- Zr-Tc-Tl compound Zr2TcTl (P4/mmm): DFT (r2SCAN) magnitude of the Tc quadrupole coupling constant 28.8 MHz, highest nuclear quadrupole resonance frequency of technetium 4.80 MHz, electric field gradient Vzz at Tl -3.92 ×10²¹ V/m², ηQ(Tl) 0.00
- Au-Ga-Bi compound Au2Ga2Bi (I4/mmm): DFT (r2SCAN) magnitude of the Bi quadrupole coupling constant 242 MHz, highest nuclear quadrupole resonance frequency of bismuth 40.3 MHz
- KLiAg2Cl6 (P1): r2SCAN+rVV10 magnitude of the Li quadrupole coupling constant 0.070 MHz, highest nuclear quadrupole resonance frequency of lithium 0.036 MHz
- ScZnGa (P63mc): DFT (r2SCAN) magnitude of the Zn quadrupole coupling constant 8.67 MHz, highest nuclear quadrupole resonance frequency of zinc 2.60 MHz, electric field gradient Vzz at Ga 4.25 ×10²¹ V/m², ηQ(Ga) 0.00, magnitude of the Ga quadrupole coupling constant 17.6 MHz, highest nuclear quadrupole resonance frequency of gallium 8.78 MHz
- zirconium aluminum antimonide ZrAlSb2 (Amm2): DFT (r2SCAN) magnitude of the Al quadrupole coupling constant 7.91 MHz, highest nuclear quadrupole resonance frequency of aluminum 2.10 MHz
- NaLiGe2Cl6 (R3): r2SCAN+rVV10 magnitude of the Li quadrupole coupling constant 0.041 MHz, highest nuclear quadrupole resonance frequency of lithium 0.021 MHz
- lanthanum rhodium copper germanide La2Rh3CuGe4 (P-4m2): DFT (r2SCAN) magnitude of the Cu quadrupole coupling constant 11.2 MHz, highest nuclear quadrupole resonance frequency of copper 5.61 MHz
- C12H16Cl2CuN8 (C2/c): r2SCAN+rVV10 magnitude of the Cl quadrupole coupling constant 3.55 MHz, highest nuclear quadrupole resonance frequency of chlorine 1.80 MHz
- Mo2CrSi6 (C222): DFT (r2SCAN) magnitude of the Cr quadrupole coupling constant 4.46 MHz, highest nuclear quadrupole resonance frequency of chromium 2.25 MHz
- indium titanium molybdenum oxide InTiMoO6 (P4_2nm): r2SCAN+U magnitude of the Ti quadrupole coupling constant 25.8 MHz, highest nuclear quadrupole resonance frequency of titanium 4.99 MHz, electric field gradient Vzz at Mo -3.76 ×10²¹ V/m², ηQ(Mo) 0.96, magnitude of the Mo quadrupole coupling constant 2.00 MHz, highest nuclear quadrupole resonance frequency of molybdenum 0.532 MHz
- strontium nickel germanide SrNiGe (C2/m): DFT (r2SCAN) magnitude of the Ni quadrupole coupling constant 12.1 MHz, highest nuclear quadrupole resonance frequency of nickel 6.11 MHz, electric field gradient Vzz at Ge -11.4 ×10²¹ V/m², ηQ(Ge) 0.92, magnitude of the Ge quadrupole coupling constant 54.0 MHz, highest nuclear quadrupole resonance frequency of germanium 8.34 MHz
- BaCaAg (P21/c): DFT (r2SCAN) magnitude of the Ca quadrupole coupling constant 1.57 MHz, highest nuclear quadrupole resonance frequency of calcium 0.333 MHz, electric field gradient Vzz at Ag -5.31 ×10²¹ V/m², ηQ(Ag) 0.89
- Ba2MgAu6Al (R-3m): DFT (r2SCAN) magnitude of the Mg quadrupole coupling constant 13.1 MHz, highest nuclear quadrupole resonance frequency of magnesium 3.94 MHz, electric field gradient Vzz at Al 2.55 ×10²¹ V/m², ηQ(Al) 0.00, magnitude of the Al quadrupole coupling constant 9.03 MHz, highest nuclear quadrupole resonance frequency of aluminum 2.71 MHz
- SrZrBi3 (Pbcm): r2SCAN+rVV10 magnitude of the Zr quadrupole coupling constant 30.1 MHz, highest nuclear quadrupole resonance frequency of zirconium 8.92 MHz
- Sr-Zn-Sn-Bi compound Sr2Zn4Sn3Bi (P-4m2): DFT (r2SCAN) magnitude of the Bi quadrupole coupling constant 474 MHz, highest nuclear quadrupole resonance frequency of bismuth 79.1 MHz
- sodium chromium titanium sulfide Na4CrTi3S8 (R3m): DFT (r2SCAN) magnitude of the Ti quadrupole coupling constant 20.6 MHz, highest nuclear quadrupole resonance frequency of titanium 4.41 MHz
- gallium chromium sulfide Ga2CrS4 (P-1): r2SCAN+rVV10 magnitude of the Cr quadrupole coupling constant 16.2 MHz, highest nuclear quadrupole resonance frequency of chromium 8.16 MHz
- strontium palladium gallium arsenide Sr2Pd6GaAs (R-3m): DFT (r2SCAN) magnitude of the Ga quadrupole coupling constant 67.2 MHz, highest nuclear quadrupole resonance frequency of gallium 33.6 MHz, electric field gradient Vzz at As 6.00 ×10²¹ V/m², ηQ(As) 0.00, magnitude of the As quadrupole coupling constant 45.1 MHz, highest nuclear quadrupole resonance frequency of arsenic 22.6 MHz
- Zn2CrSbO6 (P2_1/m): r2SCAN+U magnitude of the Sb quadrupole coupling constant 214 MHz, highest nuclear quadrupole resonance frequency of antimony 64.1 MHz
- rubidium sodium indium bromide RbNa2InBr4 (P2/m): r2SCAN+rVV10 magnitude of the In quadrupole coupling constant 33.2 MHz, highest nuclear quadrupole resonance frequency of indium 5.52 MHz
- RbBiGeSe3 (P2_1/m): r2SCAN+rVV10 magnitude of the Bi quadrupole coupling constant 35.8 MHz, highest nuclear quadrupole resonance frequency of bismuth 5.58 MHz, electric field gradient Vzz at Ge -9.10 ×10²¹ V/m², ηQ(Ge) 0.20, magnitude of the Ge quadrupole coupling constant 43.1 MHz, highest nuclear quadrupole resonance frequency of germanium 7.17 MHz
- Ba6Bi2AsP (P2_1/c): r2SCAN+rVV10 magnitude of the As quadrupole coupling constant 26.6 MHz, highest nuclear quadrupole resonance frequency of arsenic 13.9 MHz, electric field gradient Vzz at P 1.36 ×10²¹ V/m², ηQ(P) 0.55
- cesium magnesium neptunium fluoride CsMgNpF6 (Imma): r2SCAN+U magnitude of the Mg quadrupole coupling constant 7.61 MHz, highest nuclear quadrupole resonance frequency of magnesium 2.26 MHz
- Sr2MnReN4 (Pmmn): DFT (r2SCAN) magnitude of the Mn quadrupole coupling constant 9.67 MHz, highest nuclear quadrupole resonance frequency of manganese 2.65 MHz, electric field gradient Vzz at Re -12.4 ×10²¹ V/m², ηQ(Re) 0.99, magnitude of the Re quadrupole coupling constant 581 MHz, highest nuclear quadrupole resonance frequency of rhenium 154 MHz